DFT results

zinc-blende Si0.5Ge0.5, zinc dopant on a silicon site, an ordered alloy, charge 0, spin 1, about C3v symmetry, nucleus: Si with 4 Ge at 2.40 Å, 6.04 Å from the atom with the most spin, mean of 6 alike by r2SCAN on HSE06 geometries (remark: probably depends on the cell's size; the isotropic part lacks core polarization) -> isotropic ²⁹Si hyperfine parameter A_iso -2.17 MHz, silicon-29 dipolar hyperfine coupling constant (A∥ − A_iso)/2 -1.04 MHz
an N vacancy with added H near the interface of Si3N4 on the polar faces of GaN, 5.1 Å into the amorphous Si3N4 from interface 1, the Ga face, (0001), of GaN against Si3N4 by TASK (remark: one site in one model; the passivant doesn't stay bonded at the defect; includes a wider rearrangement of the stack; its rebonding leaves an atom further out short of a bond; its depth differs with its charge; the same calculation in HSE06 missed its lab check) -> E(+2/+1) − EV, with EV of GaN 1.67 eV, E(+1/0) − EV, with EV of GaN 2.76 eV
Cu (Fm-3m), ordered alloy with Bi on 1 of 16 Cu sites, neutral Cu15Bi cell of symmetry Im-3m, in tension along [110], other stresses relaxed by r²SCAN -> E_strain at tensile strain ε = 1% 0.4 meV atom⁻¹, E_strain at tensile strain ε = 2.5% 2.3 meV atom⁻¹, E_strain at tensile strain ε = 5% 7.6 meV atom⁻¹, E_strain at tensile strain ε = 6.2% 10.8 meV atom⁻¹, E_strain at tensile strain ε = 6.9% 12.4 meV atom⁻¹, E_strain at tensile strain ε = 7.5% 13.9 meV atom⁻¹
anatase titanium dioxide, vacant titanium site, net spin 2 μB at charge 0 and 1 μB at charge -1, in a metastable form at charge 0 by HISS (remark: one charge is never the lowest (negative U); one vibration describes it poorly; the carrier changes its orbital on the way; such barriers missed their lab check, and real ones can be far lower) -> classical electron trapping barrier from configuration-coordinate potential energy curves, defect charge 0 before capture 0.09 eV, Eb (Marcus), electron capture, q = 0 0.08 eV